Calculations on an isolated neutral S–Zr atom pair (lowest unrestricted SCF solution located) with scalar-relativistic CCSD(T) (remark: less sure, as one determinant describes the pair poorly; unlike r2SCAN's) yield a net number of unpaired spins at a separation of 1.1 Å of 2 and a net number of unpaired spins at a separation of 1.2 Å of 2.

With scalar-relativistic CCSD(T), we obtain for an isolated pair of neutral Ar and Mo atoms (lowest electronic state found, spin-unrestricted) (remark: unlike r2SCAN's) a net number of unpaired spins at a separation of 1.2 Å of 0.00 and a net number of unpaired spins at a separation of 2 Å of 4.

Calculations on an isolated neutral Xe–W atom pair (lowest unrestricted SCF solution located) with scalar-relativistic r2SCAN yield a net number of unpaired spins at a separation of 0.4 Å of 0.00, a net number of unpaired spins at a separation of 0.5 Å of 2, a net number of unpaired spins at a separation of 0.7 Å of 2, a net number of unpaired spins at a separation of 0.8 Å of 2, a net number of unpaired spins at a separation of 0.9 Å of 2 and a net number of unpaired spins at a separation of 1 Å of 2.

Calculations on an isolated neutral Na–Cr atom pair (lowest unrestricted SCF solution located) with scalar-relativistic CCSD(T) (remark: unlike r2SCAN's) yield a net number of unpaired spins at a separation of 0.5 Å of 1, a net number of unpaired spins at a separation of 0.6 Å of 1 and a net number of unpaired spins at a separation of 0.7 Å of 1.

With scalar-relativistic r2SCAN, we obtain for an isolated neutral Y–Pt atom pair (lowest unrestricted SCF solution located) a net number of unpaired spins at a separation of 0.35 Å of 3, a net number of unpaired spins at a separation of 0.4 Å of 3, a net number of unpaired spins at a separation of 0.45 Å of 3, a net number of unpaired spins at a separation of 0.5 Å of 3, a net number of unpaired spins at a separation of 0.6 Å of 3 and a net number of unpaired spins at a separation of 0.7 Å of 3.

With scalar-relativistic Hartree-Fock, we obtain for an isolated pair of neutral S and Ar atoms (lowest electronic state found, spin-unrestricted) (remark: unlike r2SCAN's) a net number of unpaired spins at a separation of 2.2 Å of 2.

With scalar-relativistic Hartree-Fock, we obtain for an isolated neutral Kr–Hg atom pair (lowest unrestricted SCF solution located) (remark: unlike r2SCAN's) a net number of unpaired spins at a separation of 0.45 Å of 2.

With scalar-relativistic Hartree-Fock, we obtain for an isolated neutral Fe–Br atom pair (lowest unrestricted SCF solution located) (remark: unlike r2SCAN's) a net number of unpaired spins at a separation of 1.6 Å of 5, a net number of unpaired spins at a separation of 1.8 Å of 5 and a net number of unpaired spins at a separation of 2 Å of 5.